C1 Nb1 V1 (C2/m) | r2SCAN+D3(BJ)-ATM | density of states within about 0.2 eV of the Fermi level 0.463 states/eV per atom
Ag2 Al1 Ti1, (110) slab, roughly 8 Å in thickness, outermost Ti sites occupied by Nb | DFT-LDA | density of states within about 0.2 eV of the Fermi level 0.825 states/eV per atom
Ag1 W1(100) surface (Cmme), 9.4 Å thick | v2-sregTM | density of states within about 0.2 eV of the Fermi level 0.589 states/eV per atom
Au4 Mg1 Y1 Zn2, (11-20) slab, around 9 Å in thickness | r²SCAN | density of states within about 0.2 eV of the Fermi level 0.435 states/eV per atom
As1 Sc1 Te1 Y1(11-20) surface (R3m), 6.0 Å thick | optPBE-vdW | density of states within about 0.2 eV of the Fermi level 0.653 states/eV per atom
Sc1 Ti3(001) surface (Cmcm), 4.7 Å thick | GGA-PBEsol | density of states within about 0.2 eV of the Fermi level 1.554 states/eV per atom
Nb8 Ta3(001) surface (C2/m), 6.2 Å thick | HSE12 | density of states within about 0.2 eV of the Fermi level 0.680 states/eV per atom
Cr1 V1(111) surface (Fd-3m), 10.0 Å thick | r²SCAN | density of states within about 0.2 eV of the Fermi level 1.098 states/eV per atom
FeCoNi (Pnma), (001) surface, 3.7 Å film | HSE | density of states within about 0.2 eV of the Fermi level 0.319 states/eV per atom | spin polarisation near the Fermi level -33.83 % | largest spin moment on one atom 3.376 μB
Pt4 V1 (I4/m) | GGA-PBEsol | density of states within about 0.2 eV of the Fermi level 1.211 states/eV per atom | shear modulus (Hill average) 111.4 GPa | Young's modulus (Hill average) 295.3 GPa | elastic constant C11 418.0 GPa | elastic constant C12 195.4 GPa | elastic constant C13 231.1 GPa
Ag1 Fe2 Pd8, (100) slab, around 13 Å in thickness, indices relative to the ordered structure's axes | r²SCAN | density of states within about 0.2 eV of the Fermi level 0.579 states/eV per atom | spin polarisation near the Fermi level -45.55 % | largest spin moment on one atom 3.630 μB
Sr5CaZn4 (P4/mmm), (110) surface, 8.2 Å film | r2SCAN+D3(BJ)-ATM | density of states within about 0.2 eV of the Fermi level 0.873 states/eV per atom
Cu1 Rh3(11-20) surface (P-6m2), 6.7 Å thick | r2SCAN+SOC | density of states within about 0.2 eV of the Fermi level 1.679 states/eV per atom
Ti2 V4 W3(11-20) surface (P-3m1), 8.7 Å thick | r²SCAN | density of states within about 0.2 eV of the Fermi level 1.385 states/eV per atom
Co3 Fe2 Ga1(10-10) surface (P-3m1), 10.3 Å thick | HSE | density of states within about 0.2 eV of the Fermi level 0.162 states/eV per atom | spin polarisation near the Fermi level 56.06 % | largest spin moment on one atom 3.406 μB
CrB (Cmcm), (100) surface, 8.7 Å film | OFR2 | density of states within about 0.2 eV of the Fermi level 0.780 states/eV per atom
B2 Mo1 Sc1(010) surface (Amm2), 4.9 Å thick | r²SCAN | density of states within about 0.2 eV of the Fermi level 0.851 states/eV per atom
Cu3 In2 Pd4(010) surface (C2/m), 8.1 Å thick | OFR2 | density of states within about 0.2 eV of the Fermi level 0.433 states/eV per atom
Co3 Ni1 (I4/mmm) | HSE | density of states within about 0.2 eV of the Fermi level 0.379 states/eV per atom | spin polarisation near the Fermi level -48.80 % | largest spin moment on one atom 1.957 μB
In3 Ir2 Mg3 Pd1, (10-10) slab, around 13 Å in thickness, indices relative to the ordered structure's axes, outermost In exchanged for Al | DFT-LDA | density of states within about 0.2 eV of the Fermi level 0.413 states/eV per atom
WSi2C3 (Imm2), (100) surface, 4.6 Å film | HSE | density of states within about 0.2 eV of the Fermi level 0.142 states/eV per atom
Mn1 Ni9 Pt2, (0001) slab, ≈12-Å-thick layer, film plane {111} in the underlying cubic frame | HSE | density of states within about 0.2 eV of the Fermi level 0.253 states/eV per atom | spin polarisation near the Fermi level -11.57 % | largest spin moment on one atom 3.917 μB
YbCuAs2 (P4/nmm) | BLYP | density of states within about 0.2 eV of the Fermi level 0.266 states/eV per atom
MgHfSb (P4/nmm), (001) surface, 14.7 Å film | GGA-PBEsol | density of states within about 0.2 eV of the Fermi level 0.304 states/eV per atom